Computed values

Formula & Space group & Case & Functional & Remark & Result & measured \\
\hline
zinc mercury selenide (ZnHgSe2) & Cm & +2% uniaxial strain along [001], other dimensions held & GGA-PBEsol & - & E_strained − E_unstrained 2.618 meV/atom; applied uniaxial stress (σ > 0 for tension) 1.640 GPa & - \\
barium silver silicide (BaAgSi3) & I4mm & - & mBEEF & - & ΔEf -0.15 eV per atom & - \\
LaInO3 (lanthanum indium oxide) & P6_3/mmc & -3% uniaxial strain along [11-20] & GGA-PBEsol & - & static εr 23.5 & unstrained LaInO3 (perovskite, Pnma): static permittivity = 39 \\
BaCa2Mg intermetallic & Fm-3m & - & vdW-DF3-opt2 & - & lowest zone-centre optic mode frequency (negative when imaginary) 105.5 cm-1 & - \\
GaInAsSb & P3m1 & +0.75% biaxial strain in the (11-20) plane & r²SCAN & - & E_strained − E_unstrained 0.998 meV/atom; direction-averaged in-plane stress σip (positive for tension) 0.789 GPa & - \\
NbTe2Br2 & P-1 & - & rVV10 & - & K0 27 GPa & - \\
Rh4GaAlSn2 intermetallic & Pmmm & - & GGA-PBEsol & - & V/N 15.1 Å³/atom & - \\
LiMnO2 (lithium manganese dioxide) & P2/c & - & r²SCAN & - & calculated bandgap 1.62 eV & - \\
Cu3Al intermetallic & I4/mmm & - & LDA & - & ΔEf -0.21 eV per atom & Cu3Al (phase not stated): formation enthalpy = -16.8 kcal/mol (298 K) \\
scandium yttrium aluminum nitride (ScYAl2N4) & P2/m & - & HSE06 & - & average electron effective mass 0.35 m₀ & - \\
calcium chromium manganese phosphide (CaCrMnP2) & I-4m2 & - & GGA-PBEsol & - & V/N 14.7 Å³/atom & - \\
Li2Ta2SeS3 & P3m1 & +1.5% uniaxial strain along [1-100] & r²SCAN & - & E_strained − E_unstrained 2.093 meV/atom; applied uniaxial stress (σ > 0 for tension) 2.728 GPa & - \\
Cs2MgSnCl6 & Fm-3m & - & r²SCAN & - & ΔEf -1.93 eV per atom & - \\
Cd3Se2S & Cmc21 & - & B3LYP & doubtful: it includes the strain energy of another functional's geometry & alloy formation enthalpy from the P63mc parent compounds CdS and CdSe 2.743 meV/atom & - \\
NaSbSe2 & R-3m & +0.75% biaxial strain in the (11-20) plane & MS0 & - & V/N 26.0 Å³/atom & - \\
tin lead silicide (Sn8PbSi) & I-4 & - & LDA & - & DOS within ~0.2 eV of EF 0.026 states/eV per atom; G_Hill 28.71 GPa; aggregate Young's modulus Y (VRH) 71.69 GPa; elastic stiffness c11 80.52 GPa; elastic stiffness c12 28.41 GPa; elastic stiffness c13 33.67 GPa & - \\